DFT results

*Al(CH3O)(CH3)2 → *Al(CH3O)(CH3) + *CH3 on the Al-terminated (110) facet of Al3Ta; harmonic transition-state theory on r2SCAN+rVV10//rev-vdW-DF2 (remark: the same calculation in rev-vdW-DF2 missed its lab check on barriers; only an estimate, as no saddle converged); 200 °C forward rate constant, log10(k/s⁻¹) 10.9; 300 °C forward rate constant, log10(k/s⁻¹) 11.6; 400 °C forward rate constant, log10(k/s⁻¹) 12.0; log10(k_rev/s⁻¹) at 300 °C, per site at unit coverages 13.1; reactive sticking coefficient at 300 °C (log10) 0.0
wurtzite-type Al0.67Sc0.33N in bulk form, ordered alloy with zigzag chains of the rarer cation, at -2% biaxial strain in its (0001) plane; LDA on r2SCAN+rVV10 geometries (remark: not checked against measurements); calculated band gap 2.99 eV
InGaZnO4 (space group P2/m), V_In, cation-ordered structure, lowest-energy configuration for each charge state; DD-r2SCAN (remark: the supercell may bias an open shell's anisotropy; not checked against measurements); slope of defect formation energy vs. (001) biaxial tensile strain, charge state -2, Fermi level at VBM -29 meV/%; linear coefficient of E_f(ε) for uniaxial stress in the [100] direction, ε > 0 in tension, charge state -2, ε_F at the VBM 14 meV/%
dissociation of adsorbed CH2NH into adsorbed CH2N and H on the Al/Sc-terminated Al3Sc(111) surface; rev-vdW-DF2 (remark: not checked against measurements); energy change of the surface reaction, each species adsorbed on its own 0.06 eV
unimolecular decomposition of SiH2(CO)(g) to SiH(CO)(g) and H(g); B2GP-PLYP-D3(BJ)//ωB97X-D3(BJ) (remark: not checked against measurements); energy required to break the bond at T = 0 K 2.91 eV
bare iridium(111), reaction RuO4 → RuO3* + O*, at a gas pressure of 10 Pa, in a 1.02 nm² simulation cell; transition-state theory on rev-vdW-DF2//r2SCAN+rVV10 (remark: this method missed its lab check on sticking probabilities; a higher saddle may lie on the way; a lower, reacted state exists; an upper limit; no saddle was found); log10 of the net rate per site in s⁻¹ at 150 °C, ignoring competing reactions 4.3; log10 of the net rate per site in s⁻¹ at 250 °C, ignoring competing reactions 4.3; log10 of the net rate per site in s⁻¹ at 350 °C, ignoring competing reactions 4.2; log10 of the net rate per site in s⁻¹ at 450 °C, ignoring competing reactions 4.2
short-circuited MIM structure (insulator: wurtzite AlN(0001), electrodes: NbN(110)), t_FE = 8 cation layers, NbN (rock salt) strained to the FE, abrupt interfaces, single domain; RPBE on r2SCAN+rVV10 geometries (remark: the same calculation in HSE06 missed its lab check); Φ_n (P pointing away from the interface) 2.62 eV; Φ_n (P pointing toward the interface) 1.96 eV; Φ_p (P pointing away from the interface) 1.70 eV; hole Schottky barrier height with polarization pointing toward the interface 2.36 eV
the aqueous cleavage of the Ti-O bond of Ti(OH)3-OSi(OH)3 (a cluster model of a silicate of Ti) by HCl, 3 further explicit waters, etchant at 1 mol/L, its parts already together, a path on which the metal first binds the new group; PBE0-D3(BJ)/SMD//B3LYP-D4 (remark: this method missed its lab check; includes the metal's uptake of water; the metal may hold too few waters; forms with a further bridge, which can be much lower, were left out); ΔG(separated reactants → product complex) at 25 °C 5.7 kJ/mol
GaN (space group P63mc), vacant nitrogen site at a threading dislocation of mixed edge and screw character (Burgers vector a+c), Burgers vector b = 1/3⟨11-23⟩, ξ ∥ [0001], glide plane (1-100), most stable core structure found, defect spacing of 10.4 Å along the dislocation line; DFT-r2SCAN (remark: this method missed its lab check in Si; may not be converged with the cell's size; the clean core glided as it trapped holes); E_b to the dislocation (E_b > 0 attractive), E_F − E_VBM = 0.5 eV 2.80 eV; E_b to the dislocation (E_b > 0 attractive), E_F − E_VBM = 1.99 eV 2.97 eV
second intermediate in the aqueous cleavage of the Si-O bond of Si(OH)3-OSn(OH)3 (a cluster model of a silicate of Sn) by water (helped by H3PO4), 3 further explicit waters, etchant at 1 mol/L, associative path; at this point: adduct; ωB97M-V/SMD//B3LYP-D4; Si(central)–O(leaving) Wiberg index 0.63; IAO charge on the central Si atom 1.90 e; IAO charge on the leaving O -0.87 e
metal-ferroelectric-metal stack of (001)-oriented P4mm BaTiO3 and V(001) electrodes at zero bias, 17 cation planes thick, ending in BaO, bcc V strained to fit the film, abrupt single-domain model, polarity named as it started; RPBE on r2SCAN+rVV10 geometries (remark: not checked against measurements; the electrode is strained by up to 5.9%; the film lost most of its polarization as it relaxed; carriers spilled into the film in r2SCAN+rVV10, so barriers and fields reflect a pinned band edge, not the interface; rough, as the potential in the film isn't linear); out-of-plane E-field in the film (negative if depolarizing) -0.1 MV/cm
CH3OH* → CH3O* + H* on Mo(110) precovered with 2.7 CH2CHCH2/nm², slab cell with a surface area of 1.12 nm²; RPBE//rev-vdW-DF2 (remark: not checked against measurements); energy change of the surface reaction, each species adsorbed on its own -1.31 eV
Si DB with Si_2O backbonding near the SiO2/Si(001) interface, 1.2 Å into the Si from interface 1, total charge 0, reaction: Si• + H2S → Si-SH + H; r2SCAN+rVV10 (remark: one path at one site in one model; the bonds that change differ from those named; the released atom ends up bonded, not free; not checked against measurements); saddle-point energy relative to the neutral dangling bond and H2S at infinite separation 0.01 eV; energy change from the isolated neutral dangling bond and gaseous H2S to the final state -1.02 eV
dissociative electron attachment to gas-phase Ge(O)H2 yielding O⁻ and GeH2; ωB97M-V//ωB97X-D3(BJ) (remark: not checked against measurements); thermochemical onset at 0 K 2.93 eV
single gas-phase pair of neutral W and Ir atoms, lowest state found, referenced to the free atoms; scalar-relativistic PBE0 (remark: not checked against measurements); interaction potential at an internuclear distance of 1 Å 285.0 eV
amorphous oxide with a metal composition of In:Ga:Zn = 1:3:6, O atom (bonded to 1 Ga and 2 Zn at 1.81 to 2.01 Å), no defects, quench #4; DFT-r2SCAN (remark: such values missed their lab check; a learned potential made the glass; the sign means little, as η is near 1); ¹⁷O NMR quadrupolar coupling parameter C_Q -4.88 MHz; asymmetry η_Q of the quadrupole coupling tensor 0.92
single gas-phase pair of neutral S and Ar atoms, lowest electronic state obtained, classical binary collision, repulsive part of the potential only, energy in the centre-of-mass frame; scalar-relativistic MP2 (remark: not checked against measurements; less sure, as one determinant describes the pair poorly); momentum transfer cross-section σ_mt at a collision energy of 3000 eV 0.355 Å²
the aqueous cleavage of the B-N bond of B(NH2)(OH)-NHB(NH2)2 (a cluster model of boron nitride) by acid hydrolysis with H3O⁺, 3 further explicit waters, etchant at 1 mol/L, an alternative to the lowest path found, associative path; PBE0-D3(BJ)/SMD//B3LYP-D4 (remark: this method missed its lab check); largest free energy barrier at 25 °C measured from the reactants or any preceding minimum 41.5 kJ/mol
5-layer stack of InSe in AbbA CaaC AbbA CaaC AbbA stacking, stacking notation starts at the bottom, capitals mark anions; rev-vdW-DF2 (remark: not checked against measurements); van der Waals gap between the facing atomic planes of layers 1 and 2 from the bottom 3.012 Å; van der Waals gap between the facing atomic planes of layers 2 and 3 from the bottom 3.008 Å; van der Waals gap between the facing atomic planes of layers 3 and 4 from the bottom 3.008 Å; van der Waals gap between the facing atomic planes of layers 4 and 5 from the bottom 3.012 Å
TaC (space group Fm-3m), randomly placed Ru atoms on Ta sites, 12.0 per 100 lattice sites, or 24% of the Ta sites; r2SCAN on PBEsol geometries; density of states at the Fermi level 0.25 states/(eV atom)
Si0.5Ge0.5(100), with OH on each dimer's Si and H on its Ge, on alternate sides of the row, reaction OH* + BuSH → SBu* + H2O (BuSH = butanethiol), in-plane cell area 1.22 nm²; ωB97M-V//r2SCAN+rVV10 (remark: not checked against measurements; one random arrangement of the alloy); reaction energy from the separated reactants to the adsorbed products -0.58 eV; reaction energy to the fully separated products, referenced to the separated reactants -0.06 eV; reaction energy from the separated reactants to the separated products, with the surface annealed -0.18 eV; desorption energy of the gaseous by-product 0.52 eV
oxygen vacancy (V_O) in amorphous gallium zinc oxide with Ga:Zn = 1:1, model 6 (162 atoms/cell); r2SCAN + transition-state theory (remark: a learned potential made the glass; not checked against measurements); log10 D (cm²/s) at 100 °C, E_F at the CBM, with trapping in charge state 0 -24.0; log10 D (cm²/s) at 200 °C, E_F at the CBM, with trapping in charge state 0 -19.4; log10 D (cm²/s) at 300 °C, E_F at the CBM, with trapping in charge state 0 -16.4; log10 D (cm²/s) at 400 °C, E_F at the CBM, with trapping in charge state 0 -14.4
gaseous SbMe2(iPr), name: isopropyldimethylantimony; binary-encounter-Bethe (BEB) theory on Hartree-Fock orbitals with an ωB97M-V threshold (remark: not checked against measurements); total ionization cross section at an incident electron energy of 10 eV 0.587 Å²; total ionization cross section at an incident electron energy of 12 eV 1.51 Å²; total ionization cross section at an incident electron energy of 15 eV 3.26 Å²; total ionization cross section at an incident electron energy of 20 eV 7.58 Å²; total ionization cross section at an incident electron energy of 30 eV 13.6 Å²; total ionization cross section at an incident electron energy of 50 eV 18.1 Å²
Rh (space group Fm-3m), randomly distributed P_Rh substitutional defects, 2.9 defects per 100 lattice sites, static lattice, directionally averaged; LDA + Kubo-Greenwood on PBEsol geometries (remark: not checked against measurements); residual electrical resistivity 11.7 μΩ cm; residual electrical resistivity normalized by defect concentration 4.1 μΩ cm per % of sites